Simulation summary

wurtzite GaN in #186, Mn_Ga-Ca_Ga complex, μ_tot(q = 0) = 3 μB, μ_tot(q = -1) = 4 μB | DD-r2SCAN + one-dimensional multiphonon theory with HSE06 coupling (remark: such values missed their lab check badly, and real capture can be far faster) | direct multiphonon electron capture cross-section at 300 K, charge state 0 7.7e-22 cm²
beta-Si3N4, V_N-B_Si complex, N site, CN = 3 (Si), d_avg = 1.73 Å, M = 1 μB (q = -1), 0 μB (q = -2) | r2SCAN + one-dimensional multiphonon theory with HSE06 coupling (remark: one charge is never the lowest (negative U); the pair isn't bound at some charges; the carrier changes its orbital on the way; one vibration describes it poorly; such values missed their lab check badly, and real capture can be far faster) | direct multiphonon electron capture cross-section at 300 K, charge state -1 1.6e-23 cm²
4H-SiC in P63mc, interstitial C next to interstitial O, net spin 0 μB at charge +2 and 1 μB at charge +1 | DD-r2SCAN + one-dimensional multiphonon theory with HSE06 coupling (remark: such values missed their lab check badly, and real capture can be far faster) | direct non-radiative multiphonon capture cross-section for holes at 300 K, defect initially in charge state +1 1.8e-20 cm²
monoclinic HfO2 in #14, V_O-Ca_Hf complex, O site, CN = 3 (Hf), d_avg = 2.08 Å, M = 1 μB (q = +1), 0 μB (q = 0) | r2SCAN + one-dimensional multiphonon theory with HSE06 coupling (remark: one charge is never the lowest (negative U); one charge would lose its carrier to a band; the host also self-traps holes; from an extrapolated curve; such values missed their lab check badly, and real capture can be far faster) | direct non-radiative multiphonon capture cross-section for holes at 300 K, defect initially in charge state 0 1.1e-17 cm²
alpha-quartz SiO2 in P3221, Al on Si's site next to As on Si's site, net spin 1 μB at charge +1 and 0 μB at charge 0 | r2SCAN + one-dimensional multiphonon theory with HSE06 coupling (remark: from an extrapolated curve; such values missed their lab check badly, and real capture can be far faster) | direct non-radiative multiphonon capture cross-section for holes at 300 K, defect initially in charge state 0 4.4e-17 cm²
HfZrO4 in #7, H_i-W_Hf complex, M_tot = 1 μ_B at q = +2, M_tot = 2 μ_B at q = +1, metastable state at q = +2 | HSE06 + one-dimensional multiphonon theory (remark: the pair isn't bound at some charges; other routes probably dominate; such values missed their lab check badly, and real capture can be far faster) | direct multiphonon electron capture cross-section at 300 K, charge state +2 8.9e-22 cm² | direct multiphonon electron capture cross-section at 150 K, charge state +2 4.8e-22 cm² | direct multiphonon electron capture cross-section at 450 K, charge state +2 3.6e-21 cm² | nonradiative electron capture coefficient at 300 K, direct multiphonon emission, for a center initially in charge state +2 7.7e-15 cm³/s | activation energy of the electron capture cross-section near 300 K, charge state +2 0.06 eV
c-Si, Si_i-Ge_Si complex, M_tot = 1 μ_B at q = +1, M_tot = 0 μ_B at q = 0, metastable state at q = 0 | r2SCAN + one-dimensional multiphonon theory with HSE06 coupling (remark: one charge is never the lowest (negative U); it has rearranged away from the named sites; the carrier changes its orbital on the way; one vibration describes it poorly; from an extrapolated curve; such values missed their lab check badly, and real capture can be far faster) | direct non-radiative multiphonon capture cross-section for holes at 300 K, defect initially in charge state 0 9.5e-15 cm²
rutile TiO2 in P42/mnm, Au on Ti's site, net spin 1 μB at charge 0 and 0 μB at charge -1, in a metastable form at charge 0 and -1 | r2SCAN + one-dimensional multiphonon theory with HSE06 coupling (remark: one charge is never the lowest (negative U); depends on the cell's size; the host also self-traps holes; a lower state was found; from an extrapolated curve; other routes probably dominate; depends on where the coupling is taken; such values missed their lab check badly, and real capture can be far faster) | direct non-radiative multiphonon capture cross-section for holes at 300 K, defect initially in charge state -1 2.2e-18 cm²
beta-Ga2O3 in C2/m, C on O's site next to a vacancy of O, on the O site with 3 Ga neighbours at a mean 1.91 Å and the O site with 4 Ga neighbours at a mean 2.01 Å, net spin 1 μB at charge +1 and 0 μB at charge 0, in a metastable form at charge 0 | HSE06 + one-dimensional multiphonon theory (remark: one charge is never the lowest (negative U); the host also self-traps holes; such values missed their lab check badly, and real capture can be far faster) | direct non-radiative multiphonon capture cross-section for holes at 300 K, defect initially in charge state 0 8e-24 cm² | direct non-radiative multiphonon capture cross-section for holes at 450 K, defect initially in charge state 0 3.6e-22 cm² | C_p (300 K, direct multiphonon capture, defect charge q = 0 before capture) 4.8e-17 cm³/s | E_a of the hole-capture cross-section σ_p(T) around 300 K (initial charge state q = 0) 0.23 eV
BN in F-43m, vacancy of N, net spin 1 μB at charge 0 and 0 μB at charge -1 | DD-r2SCAN + one-dimensional multiphonon theory with HSE06 coupling (remark: a lower electronic state was found; from an extrapolated curve; other routes probably dominate; such values missed their lab check badly, and real capture can be far faster) | direct non-radiative multiphonon capture cross-section for holes at 300 K, defect initially in charge state -1 1.4e-24 cm²
InGaZnO4 in #10, V_In-Ga_Zn complex, cation-ordered model, 6-fold O-coordinated In site, mean neighbour distance 2.19 Å, spin moment 2 μB at charge 0 and 1 μB at charge -1 | HISS + one-dimensional multiphonon theory with HSE06 coupling (remark: one charge is never the lowest (negative U); the same atoms are lower as another defect; other routes probably dominate; such values missed their lab check badly, and real capture can be far faster) | direct non-radiative multiphonon capture cross-section for holes at 300 K, defect initially in charge state -1 1.9e-15 cm²
corundum (Al2O3), Hg_Al, μ_tot(q = +2) = 1 μB, μ_tot(q = +1) = 2 μB | HSE06 + one-dimensional multiphonon theory (remark: other routes probably dominate; depends on where the coupling is taken; such values missed their lab check badly, and real capture can be far faster) | direct non-radiative multiphonon capture cross-section for holes at 300 K, defect initially in charge state +1 3.9e-22 cm² | direct non-radiative multiphonon capture cross-section for holes at 150 K, defect initially in charge state +1 3.6e-23 cm² | direct non-radiative multiphonon capture cross-section for holes at 450 K, defect initially in charge state +1 1.4e-21 cm² | C_p (300 K, direct multiphonon capture, defect charge q = +1 before capture) 3.1e-15 cm³/s | E_a of the hole-capture cross-section σ_p(T) around 300 K (initial charge state q = +1) 0.09 eV